When triclinic Ca2AlCrF10 (P-1, no. 2) (external pressure of 3 GPa) is calculated with PBEsol, the largest spin moment on one atom is 2.783 μB. When FeSeO (P21/c) (at 15 GPa) is calculated with HSE06, the calculated band gap is 2.93 eV. When hexagonal ordered Cs2KSb0.5P0.5 (P-6m2, no. 187) is calculated with PET-MAD-S 1.6 (machine-learned potential), the formation energy is -0.43 eV/atom. We ran PET-OMat-S (machine-learned potential) on B4N3P (Amm2) and found that its bulk modulus is 264 GPa. When tetragonal CSe2 (P4_2/mnm, no. 136) (external pressure of 4 GPa) is calculated with HSE06+D3, the calculated smallest direct gap is 2.281 eV. We ran HSE06 on monoclinic In2CdTe2 (P2_1/m, no. 11) (remark: doubtful: it includes the strain energy of another functional's geometry) and found that its formation energy is -0.22 eV/atom. We ran CHGNet 0.3.0 (machine-learned potential) on cubic ordered Zn0.25Hg0.75S (P-43m, no. 215) and found that its volume is 25.3 Å³/atom. We ran r2SCAN+rVV10 on trigonal Hf2Sn3S4Se6 (P3m1, no. 156) ((0001) biaxial strain, ε = -1.5%) and found that its calculated band gap is 0.56 eV. When CdN3 (P21/c) is calculated with GLLB-SC, the calculated smallest direct gap is 2.041 eV. When cubic CdCoAl4O8 (F-43m, no. 216) (constrained to the CoCuAl4O8 lattice) is calculated with HSE06, the net magnetic moment is 0.21 μB/atom. When rhombohedral CsClF2 (R-3m, no. 166) is calculated with SCAN (remark: doubtful: it includes the strain energy of another functional's geometry), the formation energy is -1.84 eV/atom. We ran r2SCAN+D3(BJ) on monoclinic C12H6N2O2S2 (P2_1/c, no. 14) (external pressure of 2 GPa) and found that its longest distance from H to its first shell of neighbours is 1.079 Å and its change in volume is -9.251 %.